Simulation summary

Within vdW-DF, Sc2S3 (space group R-3c) is found to have a V/N of 22.0 Å³ per atom.
Within PBEsol, Sc2SbAsSe6 (space group Pm) is found to have a V/N of 25.0 Å³ per atom.
Within Stillinger-Weber (force field), CdZn4Se2Te3 (space group R3m) (under uniaxial strain of -2% in the [1-100] direction) is found to have a V/N of 26.8 Å³ per atom.
Within PET-OMat-S (machine-learned potential), Ag2ZnGeTe4 (space group I-42m) is found to have a V/N of 31.6 Å³ per atom.